Within GGA-PBEsol, a (10-10)-cut slab of Zr6Ga2Al (around 13 Å in thickness, indices relative to the ordered structure's axes, outermost Ga exchanged for Zn) is found to have a ⟨d_NN⟩ of 2.787 Å, a separation of the outermost nuclei along the surface normal of 11.13 Å and a nearest-neighbor distance between a substituted site and the rest of the film of 2.720 Å. The (11-20) surface of Ti4SnBiN2 (P-6m2) (6.4 Å film) was studied in r2SCAN meta-GGA, where its ⟨d_NN⟩ equals 2.231 Å, its film thickness (nucleus to nucleus) equals 5.907 Å and its separation of the closest pair of atoms equals 1.966 Å.